Computed values

| Compound | Symmetry | Theory | Result |
|---|---|---|---|
| InHfTaN4 | #46 | HSE06 | calculated smallest direct band-gap energy Eg,dir 1.77 eV |
| Cd2OF2 | Cc | rev-vdW-DF2 | formation energy from the elements -1.8 eV/atom |
| SrTa2Cl12 | P-4 | HSE06 | calculated energy gap 4.1 eV |
| Ag5O2 | #166 | r²SCAN | V/N 19 Å³ per atom |